Calculated properties

HSE06 on r2SCAN geometries predicts that an O atom (bonded to 2 In and 1 Ga; 2.77 Å from the defect) at an O vacancy holding two H (charge 0; as two H on metals; the missing O was bonded to 1 In and 2 Ga; nearest metals Ga at 1.8 Å, In at 2.2 Å, Ga at 2.5 Å, Ga at 2.9 Å and Ga at 3.5 Å) in amorphous indium-gallium oxide (3:1 In:Ga) (remark: such values missed their lab check; a learned potential made the glass) has a ¹⁷O quadrupole coupling constant (C_Q) of 5.27 MHz.

LAK on r2SCAN geometries predicts that an O atom (neighbours In at 2.09 Å (which has 6 O), In at 2.11 Å (6 O), In at 2.24 Å (5 O), In at 2.26 Å (6 O); 3.19 Å from the defect) at an O vacancy (charge +2; the missing O was bonded to 1 In and 2 Ga; nearest metals Ga at 1.9 Å, In at 2.5 Å, Ga at 2.7 Å, In at 3.4 Å and Ga at 3.5 Å) in amorphous indium-gallium oxide (1:1 In:Ga) (remark: such values missed their lab check; a learned potential made the glass; includes a lasting rearrangement of the glass; the sign means little, as η is near 1) has a ¹⁷O quadrupole coupling constant (C_Q) of 2.67 MHz and a quadrupole asymmetry parameter η of 0.94.

LAK on r2SCAN geometries gives an O atom (bonded to 1 In and 3 Zn; 2.92 Å from the defect) at an O vacancy holding two H (charge +2; as one H on metal and a hydroxyl; the missing O was bonded to 3 In and 1 Zn; nearest metals Zn at 2.1 Å, In at 2.1 Å, In at 2.2 Å, In at 2.7 Å and Zn at 2.8 Å) in amorphous In-Zn oxide (In:Zn = 1:3) (remark: such values missed their lab check; a learned potential made the glass) a ¹⁷O quadrupole coupling constant (C_Q) of 2.42 MHz.

r2SCAN predicts that an O atom (bonded to 2 Ga and 1 Zn; 3.94 Å from the defect) at an O vacancy (charge +2; the missing O was bonded to 1 In, 1 Ga and 1 Zn; nearest metals Zn at 1.9 Å, In at 2.2 Å, Ga at 2.5 Å, Ga at 3.2 Å and Ga at 3.3 Å) in InGaZnO₄ (amorphous, low density, 4.75 g/cm³) (remark: such values missed their lab check; a learned potential made the glass) has a ¹⁷O quadrupole coupling constant (C_Q) of 4.17 MHz and a quadrupole asymmetry parameter η of 0.65.

HSE06 on r2SCAN geometries gives an O atom (bonded to 1 Ga and 3 Zn; to 1 Ga and 2 Zn without the defect; 3.37 Å from the defect) at an O vacancy holding one H (charge -1; as H on metal; the missing O was bonded to 1 Ga and 3 Zn; nearest metals Ga at 1.6 Å, Zn at 1.6 Å, Ga at 2.0 Å, Ga at 3.2 Å and Ga at 3.3 Å) in amorphous indium gallium zinc oxide with an atomic ratio of In:Ga:Zn = 1:3:2 (remark: such values missed their lab check; a learned potential made the glass; it may ionize in a larger cell; metals trap two of the electrons, and in HSE06 such forms are almost never as stable as charge +1) a ¹⁷O quadrupole coupling constant (C_Q) of -4.19 MHz.

LAK on r2SCAN geometries predicts that an O atom (bonded to 1 In and 2 Ga at 1.83 to 2.14 Å) in amorphous indium gallium zinc oxide with an atomic ratio of In:Ga:Zn = 2:2:1 (quenched, defect-free, sample ID 7) (remark: such values missed their lab check; a learned potential made the glass; the sign means little, as η is near 1) has a ¹⁷O quadrupole coupling constant (C_Q) of -4.77 MHz.

LAK on r2SCAN geometries gives an O atom (bonded to 3 Zn; to 4 Zn without the defect; 3.51 Å from the defect) at an O vacancy holding two H (charge 0; as two H on metals; the missing O was bonded to 3 In and 1 Zn; nearest metals In at 2.1 Å, Zn at 2.3 Å, In at 2.5 Å, In at 2.6 Å and Zn at 3.4 Å) in amorphous indium gallium zinc oxide with an atomic ratio of In:Ga:Zn = 1:1:2 (remark: such values missed their lab check; a learned potential made the glass; includes a lasting rearrangement of the glass) a ¹⁷O quadrupole coupling constant (C_Q) of 3.44 MHz.

HSE06 on r2SCAN geometries gives an O atom (bonded to 2 In, 1 Ga and 1 Zn; 3.22 Å from the defect) at interstitial H (charge -1; as H on metal; nearest metals Zn at 1.7 Å, In at 2.0 Å, In at 3.0 Å, Zn at 3.1 Å and In at 3.5 Å) in amorphous In-Ga-Zn oxide (In:Ga:Zn = 5:1:3) (remark: such values missed their lab check; a learned potential made the glass; usually not the lowest form at this charge) a ¹⁷O quadrupole coupling constant (C_Q) of 2.11 MHz.

HSE06 on r2SCAN geometries gives an O atom (neighbours Zn at 1.90 Å (which has 3 O), Zn at 1.92 Å (4 O), Zn at 2.01 Å (4 O), Zn at 2.04 Å (4 O); 2.4 Å from the defect) at an O vacancy (charge +2; the missing O was bonded to 4 Zn; nearest metals Zn at 1.9 Å, Zn at 2.3 Å, Zn at 2.3 Å, Zn at 2.6 Å and Zn at 3.1 Å) in amorphous indium-zinc oxide (1:5 In:Zn) (remark: such values missed their lab check; a learned potential made the glass) a ¹⁷O quadrupole coupling constant (C_Q) of -2.08 MHz and a quadrupole asymmetry parameter η of 0.65.

r2SCAN predicts that an O atom (bonded to 1 In and 3 Zn; 3.02 Å from the defect) at interstitial H (charge -1; as H on metal; nearest metals Zn at 1.6 Å, Zn at 1.9 Å, Zn at 2.6 Å, Zn at 2.8 Å and Zn at 2.9 Å) in amorphous indium gallium zinc oxide with an atomic ratio of In:Ga:Zn = 1:1:4 (remark: such values missed their lab check; a learned potential made the glass; usually not the lowest form at this charge; includes a lasting rearrangement of the glass) has a ¹⁷O quadrupole coupling constant (C_Q) of 2.25 MHz and a quadrupole asymmetry parameter η of 0.16.

HSE06 on r2SCAN geometries predicts that an O atom (bonded to 4 In at 2.15 to 2.41 Å) in am-In₂O₃ (quenched, defect-free, sample ID 2) (remark: such values missed their lab check; a learned potential made the glass) has a ¹⁷O quadrupole coupling constant (C_Q) of -1.94 MHz.

LAK on r2SCAN geometries gives an O atom (bonded to 2 In and 1 Ga; 2.81 Å from the defect) at an O vacancy (charge +2; the missing O was bonded to 3 In and 1 Zn; nearest metals In at 2.2 Å, In at 2.2 Å, In at 2.4 Å, Zn at 2.9 Å and In at 3.6 Å) in amorphous In-Ga-Zn oxide (In:Ga:Zn = 2:1:1) (remark: such values missed their lab check; a learned potential made the glass; includes a lasting rearrangement of the glass) a ¹⁷O quadrupole coupling constant (C_Q) of 3.91 MHz.

HSE06 on r2SCAN geometries gives an O atom (bonded to 1 In and 3 Zn; 3.41 Å from the defect) at an O vacancy holding one H (charge +1; as H on metal; the missing O was bonded to 2 Ga and 2 Zn; nearest metals Ga at 1.9 Å, Zn at 2.1 Å, Zn at 2.5 Å, Ga at 3.0 Å and Zn at 3.1 Å) in amorphous indium gallium zinc oxide with an atomic ratio of In:Ga:Zn = 1:3:6 (remark: such values missed their lab check; a learned potential made the glass; the sign means little, as η is near 1) a ¹⁷O quadrupole coupling constant (C_Q) of 2.75 MHz.

r2SCAN gives an O atom (bonded to 1 In and 2 Ga at 1.80 to 2.10 Å) in amorphous indium gallium zinc oxide with an atomic ratio of In:Ga:Zn = 1:2:1 (quenched, defect-free, sample ID 1) (remark: such values missed their lab check; a learned potential made the glass) a ¹⁷O quadrupole coupling constant (C_Q) of 3.81 MHz and a quadrupole asymmetry parameter η of 0.46.

HSE06 on r2SCAN geometries gives an O atom (bonded to 1 In and 3 Zn; 2.81 Å from the defect) at interstitial H (charge -1; as H on metal; nearest metals Zn at 1.7 Å, Zn at 1.7 Å, Zn at 1.8 Å, In at 2.9 Å and Zn at 3.3 Å) in amorphous In-Ga-Zn oxide (In:Ga:Zn = 5:1:6) (remark: such values missed their lab check; a learned potential made the glass; usually not the lowest form at this charge; includes a lasting rearrangement of the glass) a ¹⁷O quadrupole coupling constant (C_Q) of -3.84 MHz.

HSE06 on r2SCAN geometries gives an O atom (bonded to 2 In and 1 Ga; 3.64 Å from the defect) at interstitial H (charge -1; as H on metal; nearest metals Ga at 1.5 Å, Zn at 1.7 Å, Ga at 2.9 Å, Ga at 3.3 Å and Ga at 3.4 Å) in amorphous In-Ga-Zn oxide (In:Ga:Zn = 1:4:1) (remark: such values missed their lab check; a learned potential made the glass; usually not the lowest form at this charge) a ¹⁷O quadrupole coupling constant (C_Q) of 5.03 MHz.

LAK on r2SCAN geometries predicts that an O atom (bonded to 3 In and 1 Zn; 3.34 Å from the defect) at an O vacancy (charge +2; the missing O was bonded to 2 In and 2 Zn; nearest metals Zn at 2.3 Å, In at 2.5 Å, In at 2.7 Å, Zn at 3.1 Å and Zn at 3.2 Å) in amorphous In-Zn oxide (In:Zn = 1:1) (remark: such values missed their lab check; a learned potential made the glass) has a ¹⁷O quadrupole coupling constant (C_Q) of 2.48 MHz.

LAK on r2SCAN geometries predicts that an O atom (bonded to 3 In and 1 Zn; 2.69 Å from the defect) at an O vacancy (charge +2; the missing O was bonded to 3 In; nearest metals In at 2.2 Å, In at 2.9 Å, In at 3.0 Å, Zn at 3.1 Å and Ga at 3.6 Å) in amorphous indium gallium zinc oxide with an atomic ratio of In:Ga:Zn = 2:1:2 (remark: such values missed their lab check; a learned potential made the glass) has a ¹⁷O quadrupole coupling constant (C_Q) of 2.73 MHz.

HSE06 on r2SCAN geometries gives an O atom (bonded to 1 In, 1 Ga and 2 Zn; 3.91 Å from the defect) at interstitial H (charge +1; as a hydroxyl; nearest metals Zn at 2.4 Å, In at 2.4 Å, In at 2.7 Å, In at 2.8 Å and In at 3.0 Å) in amorphous In-Ga-Zn oxide (In:Ga:Zn = 4:2:3) (remark: such values missed their lab check; a learned potential made the glass) a ¹⁷O quadrupole coupling constant (C_Q) of -2.84 MHz.

HSE06 on r2SCAN geometries gives an O atom (bonded to 1 In, 1 Ga and 2 Zn at 1.92 to 2.17 Å) in amorphous indium gallium zinc oxide with an atomic ratio of In:Ga:Zn = 3:1:1 (quenched, defect-free, sample ID 2) (remark: such values missed their lab check; a learned potential made the glass) a ¹⁷O quadrupole coupling constant (C_Q) of -2.41 MHz.

LAK on r2SCAN geometries gives an O atom (bonded to 3 In and 1 Zn at 2.01 to 2.27 Å) in amorphous indium gallium zinc oxide with an atomic ratio of In:Ga:Zn = 4:1:1 (quenched, defect-free, sample ID 2) (remark: such values missed their lab check; a learned potential made the glass) a ¹⁷O quadrupole coupling constant (C_Q) of -1.20 MHz.

LAK on r2SCAN geometries gives an O atom (bonded to 3 In and 2 Zn; 3.59 Å from the defect) at interstitial H (charge -1; as H on metal; nearest metals Zn at 1.6 Å, In at 2.3 Å, In at 2.5 Å, Zn at 2.8 Å and In at 3.1 Å) in amorphous indium-zinc oxide (1:2 In:Zn) (remark: such values missed their lab check; a learned potential made the glass; the structure isn't a minimum in HSE06; usually not the lowest form at this charge; includes a lasting rearrangement of the glass) a ¹⁷O quadrupole coupling constant (C_Q) of -1.56 MHz.

LAK on r2SCAN geometries gives an O atom (bonded to 3 In and 1 Zn at 2.09 to 2.31 Å) in amorphous indium gallium zinc oxide with an atomic ratio of In:Ga:Zn = 3:1:2 (quenched, defect-free, sample ID 7) (remark: such values missed their lab check; a learned potential made the glass) a ¹⁷O quadrupole coupling constant (C_Q) of -2.08 MHz.